DFT results

We ran r2SCAN on a-C:H (36% H) containing one added Co atom (charge -1, mean over cells' lowest sites) (remark: this method missed its lab check; the glass is a bond-switching model; charge or spin leaves the guest in some cells) and found that its d_min(Co–X), X = any neighbouring atom is 1.74 Å.
We ran r²SCAN ΔSCF on r²SCAN+rVV10 geometries on a Cl atom (bonded to Al) of intact adsorbed AlCl3 on bare monoclinic HfO2(001) (coverage 0.95 per nm²) (remark: its lab check passed, but had no case like this; the surface is metastable, as it has a lower form; at best metastable, as a reacted form is lower) and found that its Cl 2p3/2 core-level binding energy (CLBE, from the surface's pre-adsorption vacuum level, aligned to one measured peak) is 203.51 eV.
We ran r²SCAN+rVV10 on the band of the torsion of CH3 bonded to C (one mode per cell) at the reacting site after the step Ru(dmbd)(CO)3 → Ru(dmbd)(CO)2* + CO* (dmbd = 2,3-dimethylbutadiene) on Mo(110) (clean) (1.1 nm² cell) (remark: such values missed their lab check in r2SCAN+rVV10; the product may have lower forms) and found that its harm. freq. is 322 1/cm and its harmonic band position after H → D exchange is 277 1/cm.
When Cl dopant at the coincidence-matched Ru(0001)–Ti(0001) heterointerface (substituting for Ru 0.3 Å from the interface plane, one solute atom per 1.01 nm², matched at 16:13 surface cells, rotated by 13.9°, Ti strained by 2.2% and 2.2%) is calculated with r2SCAN (remark: not checked against measurements; an idealized interface, with no sites tried inside the Ti; a lower structure may exist; a lower, rearranged form isn't counted; the solute relaxes over 1 Å off that site), the impurity segregation energy with respect to the substitutional position in bulk Ru (negative = attractive) is -1.85 eV.